Computed values

compound; space group; case; theory; remark; result; measured
formation of the GeH3⁺/SiCl3⁻ ion pair in electron collisions with free Si(GeH3)Cl3 molecules; -; -; PBE0-D3(BJ)//ωB97X-D3(BJ); not checked against measurements; thermochemical threshold energy at 0 K 8.30 eV; -
LiBi; P4/mmm, no. 123; -; PBEsol; -; "lattice constant a 3.3189 Å; lattice constant c 4.1925 Å"; a = 4.75 Å (L1_0, face-centred tetragonal cell)
amorphous InGaZnO4 of low density (5.24 g/cm³); -; "O atom (bonded to 2 Ga and 1 Zn; 2.67 Å from the defect) at an O vacancy holding one H (charge +1; as H on metal; the missing O was bonded to 2 Ga and 1 Zn; nearest metals Ga at 1.8 Å, Ga at 1.9 Å, Zn at 2.6 Å, Zn at 3.0 Å and Zn at 3.2 Å)"; r2SCAN; "such values missed their lab check; a learned potential made the glass; the sign means little, as η is near 1"; "quadrupole coupling C_Q of ¹⁷O 5.08 MHz; field-gradient asymmetry η 0.91"; -
one Re atom on a free-standing pristine MoTe2 monolayer with the trigonal prismatic 1H structure; -; -; rev-vdW-DF2 on r2SCAN+rVV10 geometries; "not checked against measurements; a trap on the path costs more to leave"; barrier to pass through the sheet from where it lands 0.00 eV; -
Br-modified H-Si(111) (originally one H on each top Si, 5.2 Br/nm² in place of H); -; recoil ejection of Br from the surface, one trajectory with 4.904 eV imparted along the outward normal to the topmost atom, Br, held to the surface by 1 Br-Si bond, 1.15 nm² surface cell at 0 K; r2SCAN molecular dynamics; -; "kinetic energy of the Br along the normal (at 16.19 fs) 3.99 eV; kinetic energy of the Br along the normal (at 33.79 fs) 2.83 eV; kinetic energy of the Br along the normal (at 53.59 fs) 1.87 eV; kinetic energy of the Br along the normal (at 82.19 fs) 1.04 eV; kinetic energy of the Br along the normal (at 115.19 fs) 0.74 eV"; -
clean W(110) surface; -; "methoxo(methyl)bis(methylcyclopentadienyl)hafnium adsorbed on a full inhibitor layer of acetylacetone (enol) (bound by Hacac → C5H7O2* + ½ H2; 2.7 per nm²), less one molecule per cell,, lateral cell area: 1.48 nm²"; transition-state theory on rev-vdW-DF2//r2SCAN+rVV10; "not checked against measurements; with estimated vibrations"; "Arrhenius activation energy of molecular desorption (250 °C) 1.46 eV; log10 of the rate constant of molecular desorption in s⁻¹ (150 °C) 3.6; log10 of the rate constant of molecular desorption in s⁻¹ (250 °C) 7.0; log10 of the rate constant of molecular desorption in s⁻¹ (350 °C) 9.2"; -
thermal ALD of Ru on Ru(0001) from Ru(C6H6)(tmm), then HI, then H2; -; doses: 10 Pa for 2 s then 100 Pa for 10 s then 100 Pa for 10 s, with 5 s purges, tmm: trimethylenemethane; a mean-field microkinetic model on r2SCAN+rVV10//rev-vdW-DF2 (worse than guessing on published processes); "this model missed its lab check; the model has no sink for the precursor's carbon, so any that stays limits growth"; lowest temperature of the ALD window (scanned from 50 to 400 °C) 325 °C; -
gaseous TaCl2(OH); -; name: dichloro(hydroxo)tantalum; B2GP-PLYP-D3(BJ)//ωB97X-D3(BJ); a ground state's spin is unsure; electronic energy of the triplet relative to the singlet 0.09 eV; -
wurtzite GaN with Zn on 8.33% of the cation sites and O on 8.33% of the anion sites; -; stress-free, one quasi-random Ga44Zn4N44O4 cell; HSE06; this method missed its lab check; theoretical band gap (counting any defect levels) 2.99 eV; -
isolated He⁰–Cs⁰ atom pair; -; ΔE = E_pair − ΣE_atom, lowest electronic state identified; scalar-relativistic PBE0; not checked against measurements; "interaction energy (0.1 Å apart) 7344.6 eV; interaction energy (0.125 Å apart) 5092.6 eV; interaction energy (0.15 Å apart) 3735.7 eV; interaction energy (0.2 Å apart) 2230.7 eV; interaction energy (0.25 Å apart) 1428.3 eV; interaction energy (0.3 Å apart) 955.5 eV"; -
single Mo adatom on Cu(111) with Ag in a quarter of its top layer; -; -; PBEsol; "the same calculation in r2SCAN+rVV10 missed its lab check on metal adatoms; the added element's arrangement is assumed"; adsorption energy from the free atom (negative if bound) -3.083 eV; -
amorphous In-Ga-Zn oxide (In:Ga:Zn = 1:4:1); -; "In atom (with a share of the trapped electrons; neighbours O at 2.10, 2.14, 2.21 and 2.57 Å; nearest metal Ga at 2.67 Å; 1.56 Å from the defect) at an O vacancy holding one H (charge -1; as H on metal; the missing O was bonded to 1 In and 2 Ga; nearest metals Ga at 1.5 Å, In at 1.6 Å, Ga at 2.3 Å, Ga at 3.3 Å and Zn at 3.6 Å)"; r2SCAN; "a learned potential made the glass; metals trap two of the electrons, and in HSE06 such forms are almost never as stable as charge +1"; gain of s electrons in the atom's sphere (relative to the same atom without the defect) 0.13; -
regular Si-O bond near the interface of orthorhombic Hf0.5Zr0.5O2(100) on amorphous SiO2; -; 0.6 Å into the amorphous SiO2 from interface 1, total charge 0, reaction: Si-O + H2 → Si-H + H-O; HSE06; "one path at one site in one model; may include a change elsewhere in the stack; not checked against measurements"; "forward barrier 2.73 eV; reverse barrier 0.67 eV; reaction energy (final less initial state) 2.07 eV"; -
gas-phase reaction Si(NMe2)3(NSi2H6) → Si(NMe2)3 + NSi2H6; -; NSi2H6: disilylamido; a collision-limit estimate on ωB97M-V//PBE0-D3(BJ); not checked against measurements; "log10 of an upper bound on the high-pressure rate constant in s⁻¹ (200 °C) -35.0; log10 of an upper bound on the high-pressure rate constant in s⁻¹ (300 °C) -25.2; log10 of an upper bound on the high-pressure rate constant in s⁻¹ (400 °C) -18.4"; -
amorphous indium gallium zinc oxide with an atomic ratio of In:Ga:Zn = 2:1:1; -; "O atom (bonded to 3 In and 1 Ga; 3.88 Å from the defect) at an O vacancy (charge +2; the missing O was bonded to 3 In and 1 Zn; nearest metals In at 2.2 Å, In at 2.2 Å, In at 2.4 Å, Zn at 2.9 Å and In at 3.6 Å)"; HSE06 on r2SCAN geometries; "such values missed their lab check; a learned potential made the glass; includes a lasting rearrangement of the glass"; quadrupole coupling C_Q of ¹⁷O 1.79 MHz; -
isolated P⁰–Y⁰ atom pair; -; lowest-energy state found, zero impact parameter, as a function of c.m. collision energy; scalar-relativistic MP2; not checked against measurements; distance of closest approach (at 3000 eV) 0.3488 Å; -
amorphous indium gallium zinc oxide with an atomic ratio of In:Ga:Zn = 2:3:1; -; "O atom (bonded to 1 In and 2 Ga; 3.73 Å from the defect) at interstitial H (charge -1; as H on metal; nearest metals In at 1.8 Å, Ga at 1.8 Å, Zn at 2.8 Å, Ga at 3.0 Å and In at 3.1 Å)"; r2SCAN; "such values missed their lab check; a learned potential made the glass; usually not the lowest form at this charge"; "quadrupole coupling C_Q of ¹⁷O 5.27 MHz; field-gradient asymmetry η 0.31"; -
the reaction Al(Me-amd)Cl* → Al(Me-amd)* + Cl* on Al/Ni-terminated NiAl(110); -; Me-amd: N,N'-dimethylacetamidinate; optB88-vdW//rev-vdW-DF2; "the same calculation in rev-vdW-DF2 missed its lab check; the top lies below the separated reactants or products"; activation barrier from the adsorbed reactant 0.48 eV; -
SiClCH3* → CH3* + SiCl* on Si-terminated CoSi2(111); -; -; harmonic transition-state theory on r2SCAN+rVV10//rev-vdW-DF2; the same calculation in rev-vdW-DF2 missed its lab check on barriers; "log10 of the forward rate constant in s⁻¹ (200 °C) -1.8; log10 of the forward rate constant in s⁻¹ (300 °C) 0.8; log10 of the forward rate constant in s⁻¹ (400 °C) 2.5; log10 of the backward rate constant in s⁻¹ (300 °C, per site at unit coverages) 0.2"; -
clean Pt(111) surface; -; "Ru atom (in C8H10O2Ru; bonded to 6 C, and to Pt of the surface) of the adsorbed product of the step Ru(dmbd)(CO)3 → Ru(dmbd)(CO)2* + CO* (dmbd = 2,3-dimethylbutadiene), surface coverage 0.94 nm⁻²"; r2SCAN ΔSCF on r2SCAN+rVV10 geometries; "its lab check passed, but had no case like this; the program warned about the relaxation's electronic state; its calibration, in a metal, may not carry over; the product may have lower forms; less sure for a transition metal in a compound"; core-level Ru 3d5/2 binding energy (from the Fermi level, calibrated to one measured line) 280.24 eV; -
free-standing brookite TiO2(100) slab with 10 cation layers; -; 9.2 x 5.4 x 5.1 Å reference cell for hkl, uncovered surfaces; r2SCAN+rVV10; "the same calculation in HSE06 missed its lab check; the k-mesh can miss a band edge"; ionisation energy (from the bulk band edge, mean of both faces) 7.98 eV; -
gas-phase ligand-exchange reaction RhCl(CO)2 + SiH3N(CH3)2 → Rh(N(CH3)2)(CO)2 + SiH3Cl; -; -; collision-limit rate theory on ωB97M-V//ωB97X-D3(BJ); "not checked against measurements; no saddle was found, and the real rate may be far lower; the pair may be trapped as a complex"; "log10 of an upper bound on the reaction probability per collision (100 °C, high-pressure limit) -5.9; log10 of an upper bound on the reaction probability per collision (200 °C, high-pressure limit) -4.9; log10 of an upper bound on the reaction probability per collision (300 °C, high-pressure limit) -4.3; log10 of an upper bound on the reaction probability per collision (400 °C, high-pressure limit) -3.9"; -
a 3-atom Cu cluster on bare GaN(10-10); -; lowest flat-lying form; r2SCAN+rVV10; -; "shortest Cu-Cu distance within the cluster 2.33 Å; shortest distance to a surface N atom 1.92 Å; net Bader charge on the cluster 0.42 e; net Hirshfeld spin moment on the cluster 0.4 μB; adhesion energy against the free cluster frozen in this shape (positive if bound) 5.38 eV"; -
amorphous indium gallium zinc oxide with an atomic ratio of In:Ga:Zn = 3:1:2; -; "Ga atom (bonded to 4 O; to 5 O without the defect; 2.33 Å from the defect) at an O vacancy holding one H (charge +1; as H on metal; the missing O was bonded to 2 In, 1 Ga and 1 Zn; nearest metals Zn at 2.0 Å, In at 2.1 Å, Ga at 2.3 Å, In at 2.5 Å and Zn at 3.2 Å)"; LAK on r2SCAN geometries; "such values missed their lab check; a learned potential made the glass"; quadrupole coupling C_Q of ⁷¹Ga 18.5 MHz; -